Calculated properties

(111)-oriented L12 Pd₃Fe surface, d_slab = 8.8 Å by DFT (PBEsol) → surface energy 1.74 J/m2
(101̄0)-oriented Co2 Ni1 Si6 surface (space group P3̄m1), d_slab = 6.6 Å by MACE-MPA-0 (machine-learned potential) → surface energy 1.62 J/m2